{"formula": "NaBaTiBiO6", "sg": "F-43m", "xc": "DFT-PBEsol", "remark": "without LO-TO splitting", "highest-frequency Γ mode without LO–TO splitting [1/cm]": 763}
{"formula": "KNdSe2", "sg": "R-3m", "xc": "SevenNet-0 (machine-learned potential)", "remark": "not the ground state", "V/N [Å3/atom]": 31.7}
{"formula": "Ti2S3", "sg": "R-3", "case": "+3% uniaxial strain along [11-20], other dimensions held", "xc": "DFT-HSE06", "theoretical band gap E_g [eV]": 0.00}
{"formula": "orthorhombic Ni₂PtCoSi₅", "sg": "Imm2, No. 44", "case": "+4.5% isotropic strain within the (001) plane", "xc": "DFT-PBEsol", "V/N [Å3/atom]": 13.7}